Crystal; Case; Theory; Remark; Result
a-SiO2 with F at an areal density of 4.1 × 10¹⁴ cm⁻²; "etch step (*O)SiF3 + HF(g) + NH3(g) → *OH + NH3(g) + SiF4(g) (HF breaking the last Si-O back bond, with NH3 as the proton's relay; once the site has reacted with 2 HF), scission of the 1.60 Å bond at the Si with starting bonds Si-F 1.56, 1.57, 1.57 Å and Si-O 1.60 Å, in-plane cell area 1.45 nm²"; rev-vdW-DF2//r2SCAN+rVV10; "not checked against measurements; a proton is already shared or passed in the adsorbed state; one patch of a glass that a learned potential made; one site of one small amorphous model; the surface is metastable, as it has a lower form"; co-adsorption energy of the two reactant molecules (negative if bound) -1.45 eV
hydroxylated rutile SnO2(110), with 4.7 terminal OH and 4.7 bridging OH per nm²; etch step *Sn + *OH + HF(g) + HF(g) → *Sn-F + HF(g) + H2O(g) (HF turning OH into H2O, with a second HF as the proton's relay), 1.29 nm² cell; RPBE//r2SCAN+rVV10; "not checked against measurements; sensitive to the slab's thickness"; "co-adsorption energy of the two reactant molecules (negative if bound) -0.63 eV; ΔE (separated reactants → separated products) -0.31 eV; reaction energy from separated reactants to adsorbed products -0.83 eV; energy required to desorb both gaseous products 0.52 eV"
Ge(100)-2×1 with the dangling bond of every dimer atom saturated by one H; etch step (*Ge)2(*GeH)GeH + H2O(g) + H2O(g) → (*Ge)2GeH(OH) + *GeH2 + H2O(g) (H2O breaking the Ge-Ge dimer bond, with a second H2O as the proton's relay), A_cell = 1.28 nm²; rev-vdW-DF2//r2SCAN+rVV10; not checked against measurements; co-adsorption energy of the two reactant molecules (negative if bound) -0.60 eV
NH2/NH-terminated β-Si3N4(0001) (6.0 NH2/nm², 6.0 NH/nm²); "etch step (*N)2Si(OH)2 + H2O(g) + H2O(g) → (*N)Si(OH)3 + *NH + H2O(g) (H2O breaking the Si-N back bond, with a second H2O as the proton's relay; once the site has reacted with 1 H2O; the site also has a dative bond to *NH2), A_cell = 1.50 nm²"; rev-vdW-DF2//r2SCAN+rVV10; not checked against measurements; co-adsorption energy of the two reactant molecules (negative if bound) -1.10 eV